First-principles data

compound & symmetry & system & method & remark & result \\
\hline
gaseous AlMe(NMe2) & - & name: (dimethylamido)(methyl)aluminium & binary-encounter-Bethe (BEB) theory on G0W0 levels//ωB97X-D3(BJ) & not checked against measurements & total electron impact ionisation cross-section at 8 eV 0.0972 Å²; total electron impact ionisation cross-section at 10 eV 0.738 Å²; total electron impact ionisation cross-section at 12 eV 1.54 Å²; total electron impact ionisation cross-section at 15 eV 3.22 Å²; total electron impact ionisation cross-section at 20 eV 6.80 Å²; total electron impact ionisation cross-section at 30 eV 11.6 Å² \\
amorphous In-Ga-Zn oxide (In:Ga:Zn = 5:1:3) & - & O atom (bonded to 4 In; 3.77 Å from the defect) at an O vacancy with one H 2.4 Å away (charge -1; as H on metal; the missing O was bonded to 2 In, 1 Ga and 1 Zn; the metals nearest to the vacant site are In at 1.5 Å, In at 1.8 Å, Zn at 2.6 Å, Ga at 2.9 Å and Zn at 3.7 Å) & LAK on r2SCAN geometries & such values missed their lab check; a learned potential made the glass; it may ionize in a larger cell; metals trap two of the electrons, and in HSE06 such forms are almost never as stable as charge +1; the sign means little, as η is near 1 & ¹⁷O quadrupolar coupling constant C_Q -2.13 MHz \\
added tin atom in amorphous SiO$_2$ with OH/Si = 1/6 & - & total cell charge +1, mean over cells of the lowest-energy site & r2SCAN & this method missed its lab check; the glass is a bond-switching model & minimum interatomic distance to Sn 2.40 Å \\
ferroelectric o-phase (Pca21) Hf$_{0.5}$Zr$_{0.5}$O$_2$ (001) layer between two grounded Ti-terminated TiN (111) contacts & - & 8 cation planes thick, ordered alloy, rock-salt TiN strained to fit the film, abrupt single-domain model, polarization counted from cubic fluorite, with Nb in place of all the outermost cations and 1/2 O added for each outermost cation at its top interface, at the top electrode & r2SCAN+rVV10 & this method missed its lab check; includes any change in the interface's bonding & Δφ$_{Bn}$ on switching P from pointing toward the electrode to pointing away from it 0.30 eV; effective screening length 0.027 Å \\
In-on-Hf substitutional defect near the amorphous HfO$_2$/amorphous InGa$_3$Zn$_2$O$_8$ heterointerface & - & within a-HfO$_2$, 5.7 Å beyond interface 2, first shell of 7 O & HSE06 & one site in one model; includes a wider rearrangement of the stack; involves a charge at which the stack's own anions bond to each other; not converged with the cell's size; this method missed its lab check & effective correlation energy U for defect charge q = 0 -1.21 eV \\
polar orthorhombic HfO$_2$ & Pca2$_1$ & yttrium incorporated on the hafnium sublattice paired with lanthanum incorporated on the hafnium sublattice (Y$_{\mathrm{Hf}}$–La$_{\mathrm{Hf}}$), charge-state-specific ground-state geometry & DD-r2SCAN & the pair may not be bound; not checked against measurements & V$_{rel}$ (q = -2, E$_F$ = VBM) 22.6 Å3; trace of the relaxation volume tensor for q = -2, E$_F$ at the CBM 18.9 Å3; strain derivative of the defect formation energy, dE_f/dε, for biaxial tension in the (001) plane, q = -2, E$_F$ at the VBM -437 meV/%; strain sensitivity of the charged-state formation energy at the VBM, q = -2, uniaxial tensile stress along [100], signed per unit tensile strain -83 meV/% \\
hydroxylated (101) face of α-cristobalite SiO$_2$ with 4.9 OH nm⁻² present as single silanols & - & band of the symmetric In-C stretch of CH3 bonded to In (one mode per cell) at the reacting site after the step O-SiMe3* + InMe3 → O-InMe2* + SiMe4 (earlier: SiMe3(NMe2) binds at O-H and loses NMe2 as HNMe2), cell area 1.6 nm² & rev-vdW-DF2 & the product may have lower forms & average length of the stretching bonds 2.149 Å \\
2-atom Nb cluster on bare W-terminated WC(0001) & - & energetically preferred flat adsorption geometry & r2SCAN+rVV10 & - & r$_{min}$(Nb-Nb) within the cluster 2.33 Å; distance to the nearest surface W atom 2.61 Å; net atomic charge summed over the cluster, Bader method 0.41 e; sum of the Hirshfeld spin moments of the cluster atoms 0.0 Bohr magnetons; E$_{adh}$ (vs. isolated cluster at its as-adsorbed geometry, positive if bound) 8.92 eV \\
the reaction Ir(C2H4)2(Cp)* → Ir(C2H4)2* + (Cp)* on Ir(211) precovered with 1.6 (Cp) per nm² & - & 1.82 nm² cell & harmonic transition-state theory on optB88-vdW//rev-vdW-DF2 & the same calculation in rev-vdW-DF2 missed its lab check on clean surfaces' barriers; the barrier may be too high, as the path starts above the reactants' lowest state; the saddle has no imaginary mode on a rigid slab; may be too fast, as any rise to the separated fragments isn't counted & common logarithm of the reaction probability per surface collision from the gas phase at 300 °C, layer blocking not included 0.0 \\
hexagonal OZn & P6$_3$mc & O monovacancy at a mixed-type threading dislocation (b = a + c), Burgers vector b = 1/3⟨11-23⟩, ξ ∥ [0001], glide plane (1$\bar{1}$00), most stable core structure found, defect spacing of 10.4 Å along the dislocation line & r2SCAN & this method missed its lab check in Si; may not be converged with the cell's size & binding energy to the dislocation (positive = attractive) at a Fermi level 0.11 eV above the VBM 1.92 eV; binding energy to the dislocation (positive = attractive) at a Fermi level 1.19 eV above the VBM 0.94 eV \\
the gas-phase protolysis Rh(CH2CHCH2)(CO)2 + CH3C(O)OH → Rh(CH3C(O)O)(CO)2 + CH3CHCH2 & - & - & transition-state theory with Eckart tunneling on ωB97M-V//ωB97X-D3(BJ) & this method missed its lab check on rates; part of the path wasn't followed, so the barrier may be higher & log10 of the per-collision reaction probability at 100 °C in the high-pressure limit -14.8; log10 of the per-collision reaction probability at 200 °C in the high-pressure limit -13.1; log10 of the per-collision reaction probability at 300 °C in the high-pressure limit -11.9; log10 of the per-collision reaction probability at 400 °C in the high-pressure limit -11.0 \\
anatase TiO2 with 1 Al for Ti and 1 Cl for O in 16 formula units & - & lowest arrangement found, stress-free, space group P1, the ideal anatase cell's axes a ≤ b & r2SCAN+rVV10 & this method missed its lab check; the cell is polar, so this may be a frozen ferroelectric's response & soft-mode fraction of the ionic dielectric constant along a 0.27 \\